DFT results

formula & symmetry & system & method & remark & result \\
\hline
Ca$_{2}$SnO$_{4}$ & Pbam & (010) surface, thickness t = 9.7 Å & DFT-PBEsol & - & γ$_{surf}$ 1.30 J m⁻² \\
Ga$_{2}$AsCl & Pmn2$_{1}$ & (010) surface, thickness t = 8.4 Å & PBE+D4 & doubtful: the cell's symmetry or starting geometry may have kept it from a lower structure & work function φ 5.40 eV \\
RuNiAl$_{6}$ & P$\bar{6}$m2 & (11$\bar{2}$0) surface, thickness t = 4.2 Å & PET-OMat-S (machine-learned potential) & - & γ$_{surf}$ 1.26 J m⁻² \\
YSc$_{2}$N$_{3}$ & I4/mmm & (110) surface, thickness t = 6.9 Å & RPBE & doubtful: it includes the strain energy of another functional's geometry & γ$_{surf}$ 0.86 J m⁻² \\
ordered Ga$_{0.5}$Al$_{0.5}$As & P3m1 & $\mathrm{V_{As}}^{0}$ center (site 5 of 6), cell size N$_{atoms}$ = 36 & HSEsol & - & theoretical E$_{LUMO}$ − E$_{HOMO}$ 0.000 eV \\
Si$_{2}$GeN$_{4}$ & P2$_{1}$/m & (010) surface, thickness t = 7.4 Å & DFT-PBEsol & - & γ$_{surf}$ 2.62 J m⁻² \\
VAuZn$_{2}$ & P4/mmm & (110) surface, thickness t = 5.8 Å & DFT-PBEsol & - & average nearest-neighbour interatomic distance 2.588 Å; geometric slab thickness excluding atomic radii 4.269 Å; shortest interatomic contact 2.376 Å \\
CdGeN$_{2}$ & - & film with its surfaces parallel to the (11$\bar{2}$0) planes, around 8 Å in thickness, indices relative to the ordered structure's axes, outermost Cd exchanged for Zn & HSEsol & doubtful: the step to a band edge, which was taken from another method's bands, may not hold here & ionization potential (IP) 5.92 eV \\
InAlGa2O6 & R3 & - & DFT-PBE & - & lattice parameter a 5.132 Å; c lattice constant 13.82 Å; ρ$_{calc}$ 5.961 g/cc; average nearest-neighbour interatomic distance 1.956 Å; average distance from Ga to its 6 nearest neighbors 2.050 Å \\
AlB$_{4}$As$_{5}$ & R3m & - & DFT-PBEsol & - & volume 15.2 Å³ per atom \\
perovskite CdSnO$_{3}$ & - & $\mathrm{Ga_{Cd}}$ center, on 1 of 8 sublattice sites & SevenNet-0 (machine-learned potential) & - & ΔE$_{sub}$ -0.43 eV \\
Hf$_{4}$CN$_{3}$ & R$\bar{3}$m & $\mathrm{V_{N}}^{0}$ center (site 1 of 2), pure-element reservoirs, 32-atom supercell & optB88-vdW & doubtful: it includes the strain energy of another functional's geometry & energy of formation 4.01 eV \\